Calculated properties

compound, symmetry, theory, bulk modulus B0 [GPa]
Co4 Ir2 Mo1 Nb1, #65, SevenNet-l3i5 (machine-learned potential), 248
Cu3 F1 S3 Te1, #160, PBEsol, 72
Fe2 Mg1 Mn1 N1, #123, PBEsol, 198
Ba1 Co1 H6 Na1, #216, PBEsol, 37